compound & space group & case & method & remark & result \\
\hline
H4SnNCl3 & R3, no. 146 & at 4.5 GPa & HSE06+D3 & without LO-TO splitting & highest zone-center phonon 3455 cm-1 \\
Ca2PdAgP2 & P-6m2, no. 187 & - & MS1 & - & density of states within about 0.2 eV of the Fermi level 0.189 states/eV per atom \\